Simulation summary

compound & space group & system & method & remark & result \\
\hline
PdAuIn4Sb4 & C222 & (010) surface, 5.9 Å film & MACE-MPA-0 (machine-learned potential) & - & E_surf 0.32 J/m² \\
AsClTi & #156 & - & r2SCAN+rVV10 & - & elastic stiffness c13 8.96 GPa; elastic stiffness c33 36.63 GPa; elastic stiffness c44 9.69 GPa \\
NbSe₄W & #187 & - & PBE+D3(BJ) & - & a-axis length 3.348 Å; lattice parameter c 12.65 Å \\
CoAuIn2 & Cmmm & - & r²SCAN & - & calculated band gap E_g 0.00 eV \\
Heusler MnNi₂Sn & - & - & PBEsol & - & mean density of states in a window of roughly ±0.2 eV centred on E_F 0.660 states/eV per atom; average band velocity magnitude at E_F 4.401 10⁵ m/s; DOS spin polarization near E_F -27.68 %; maximum spin magnetic moment on a single atom 3.411 Bohr magnetons \\
O₄TiZr & #12 & (110) facet, 7.4 Å film & r²SCAN & - & electron affinity (EA) 3.67 eV \\
BrCl₂Li₃ & #12 & sulfur incorporated on the bromine sublattice, 1 in 5 & AM05 & - & calculated largest gap near E_F 4.492 eV; calculated electronic gap between occupied and empty levels 0.526 eV \\
NiCuSb2 & P-3m1 & (10-10) surface, 7.0 Å film & PBEsol & - & E_surf 0.85 J/m² \\
HfN₃Ti₂ & #139 & - & PBEsol & without LO-TO splitting & highest optical phonon frequency at Γ 621 1/cm \\
Pt2Ni3 & C2/m & - & EAM (force field) & - & V/N 12.1 Å³/atom \\
NbO₅V & #31 & (100) facet, 5.6 Å film & SevenNet-l3i5 (machine-learned potential) & - & E_surf 0.41 J/m² \\
BiCa₄In & #99 & - & rSCAN & doubtful & mean density of states in a window of roughly ±0.4 eV centred on E_F 0.636 states/eV per atom \\